bare RuAl(110), C atom (bonded to O and Co, and to 2 Ru and Al of the surface; one of 2 alike) of intact adsorbed dicobalt hexacarbonyl tert-butylacetylene, coverage 1.00 per nm² by RPBE ΔSCF on r2SCAN+rVV10 geometries (remark: not checked against measurements; partly dissociated, with a bond stretched by over 18%; at best metastable, as a reacted form is lower) → core-level C 1s binding-energy shift (relative to C bonded to O and Co in gaseous CCTBA, a mean over 6 such atoms, after adding the adsorbate-free surface's work function) -2.97 eV